First-principles data

an extra Mg atom in amorphous W4N, relaxed from the largest voids, mean over sites
functional: RPBE on r2SCAN geometries
remark: not checked against measurements; a learned potential made the glass; the glass settled further at some sites
solution energy (against bulk Mg): 1.36 eV

α-cristobalite SiO₂(101) surface with 4.9 single silanol groups per nm², band of the free O-H stretch of weakly hydrogen-bonded OH2 bonded to Y (one mode per cell) at the reacting site after the step Y-O-H* + HfCl4 → Y-O-HfCl3* + HCl (earlier: YCp3 binds at O-H and loses Cp as CpH, then H2O replaces the grafted group's Cp with OH, releasing CpH (twice)), 1.6 nm² cell
functional: rev-vdW-DF2
remark: not checked against measurements; one OH had gained or lost an atom beforehand, which the equation doesn't show; the product may have lower forms
infrared intensity (per cell, field normal to the surface): 0.0 km/mol

SiCl adsorbed on Co/Si-terminated CoSi(100) precovered with 13.7 Si per nm², 1.17 nm² cell
functional: r2SCAN+rVV10//rev-vdW-DF2
remark: the same calculation in rev-vdW-DF2 missed its lab check on clean surfaces; the surface itself rearranges; the slab's lower magnetic state isn't used
formation energy (against SiH4(g), HCl(g) and H2(g)): -1.47 eV
change in adsorption energy from the clean surface (positive if weaker): 0.05 eV

GaN(101̄0) with one OH on each top Ga and one H on each top N, after adsorption of 2.0 HF per nm², reaction HF(g) → HF(surface, split or whole), 0.99 nm² cell
functional: HSE06//r2SCAN+rVV10
remark: not checked against measurements; a rebuilt layer, which a real surface needn't reach
mean reaction energy (from zero up to this coverage): -0.82 eV
mean reaction energy (from 1.0 per nm² up to this coverage): -0.67 eV

amorphous HfO2 with 6.7 OH per nm², Hf atom (in C12H33HfN4; bonded to 4 N, and to 2 O of the surface) of reacted Hf(NEtMe)4 (turned into C12H33HfN4 (with H from the slab, on O)), coverage 0.42 per nm²
functional: r2SCAN ΔSCF on r2SCAN+rVV10 geometries
remark: its lab check passed, but had no case like this; one small patch, and a learned potential made the glass; its calibration, in a metal, may not carry over; other products may be lower; less sure for a transition metal in a compound
core-level Hf 4f7/2 binding energy (from the vacuum level of the adsorbate-free surface, calibrated to one measured line): 19.71 eV

amorphous In-Ga-Zn oxide (In:Ga:Zn = 3:1:1), Zn atom (bonded to 4 O; 3.67 Å from the defect) at an O vacancy with one H 3.6 Å away (charge -1; as H on metal; the missing O was bonded to 2 In and 1 Zn; the metals nearest to the vacant site are In at 1.6 Å, In at 2.1 Å, In at 2.2 Å, Zn at 2.6 Å and Zn at 3.1 Å)
functional: r2SCAN
remark: such values missed their lab check; a learned potential made the glass; it may ionize in a larger cell; metals trap two of the electrons, and in HSE06 such forms are almost never as stable as charge +1
quadrupole coupling C_Q of ⁶⁷Zn: 19.4 MHz
field-gradient asymmetry η: 0.72

A-La₂O₃, complex of substitutional Zr on the La site and substitutional Y on the La site, in its lowest form at each charge
functional: HSE06
remark: not checked against measurements
relaxation volume (charge +1, Fermi level at the valence band top): -8.6 Å³
relaxation volume (charge +1, Fermi level at the conduction band bottom): -7.8 Å³
slope of the formation energy with tensile biaxial strain in the (001) plane (charge +1, Fermi level at the valence band top): 200 meV/%
slope of the formation energy with tensile strain under uniaxial stress along [100] (charge +1, Fermi level at the valence band top, minimum over orientations): 29 meV/%
slope of the formation energy with tensile strain under uniaxial stress along [100] (charge +1, Fermi level at the valence band top, maximum over orientations): 36 meV/%

Na monomer on Au(100)
functional: transition-state theory on PBEsol with r2SCAN+rVV10's prefactor
remark: the same calculation in r2SCAN+rVV10 missed its lab check on barriers; the prefactor is assumed, and may be tenfold off
rate per path of exchange with a surface atom (25 °C): 0.056 s⁻¹
rate per path of exchange with a surface atom (100 °C): 31 s⁻¹
rate per path of exchange with a surface atom (250 °C): 43000 s⁻¹
rate per path of exchange with a surface atom (400 °C): 2.3e+06 s⁻¹

non-crystalline In-Ga oxide of metal composition In:Ga = 2:1, Ga atom (bonded to 4 O; 3.32 Å from the defect) at an O vacancy holding one H (charge +1; as H on metal; the missing O was bonded to 4 In; nearest metals In at 2.1 Å, In at 2.1 Å, In at 2.4 Å, In at 2.5 Å and Ga at 3.4 Å)
functional: LAK on r2SCAN geometries
remark: such values missed their lab check; a learned potential made the glass
quadrupole coupling C_Q of ⁷¹Ga: 24.1 MHz

Ga₂O₃ in the amorphous state, O atom (bonded to 3 Ga; to 2 Ga without the defect; 3.02 Å from the defect) at interstitial H (charge +1; as a hydroxyl; nearest metals Ga at 2.4 Å, Ga at 2.5 Å, Ga at 2.8 Å, Ga at 3.0 Å and Ga at 3.1 Å)
functional: HSE06 on r2SCAN geometries
remark: such values missed their lab check; a learned potential made the glass; includes a lasting rearrangement of the glass
quadrupole coupling C_Q of ¹⁷O: 5.97 MHz

the aqueous reaction HF + Si(OH)3(CF3) → CHF3 + SiF(OH)3, undissociated molecules at 1 mol/L in pure water, no explicit solvent
functional: r2SCAN-D4/SMD//B3LYP-D4
remark: checked against only a few measurements; the continuum hydrates HF too weakly
Gibbs energy of reaction at 25 °C: -172.7 kJ/mol

zinc-blende GaAs (F-43m), Ga on As's site, net spin 1 μB at charge -1 and 0 μB at charge -2
functional: HSE06
remark: such energies were too low in their lab check
vertical emission energy if radiative (electron capture at charge -1): 0.35 eV
vertical photoionization energy (electron release from charge -2): 0.80 eV
vertical emission energy if radiative (hole capture at charge -2): 0.55 eV
vertical photoionization energy (hole release from charge -1): 1.00 eV